{"formula": "gas-phase reaction SiF2I2 + HI → SiFI3 + HF", "xc": "ωB97X-D3(BJ)", "r_Si–I (new bond in product 1) [Å]": 2.39, "first-product Mayer bond order for the newly created Si–I bond": 1.23, "Si Hirshfeld charge (first product) [e]": 0.27, "d(H–F) of the new bond in the second product [Å]": 0.93, "MBO of the newly formed H–F bond in product 2": 0.97}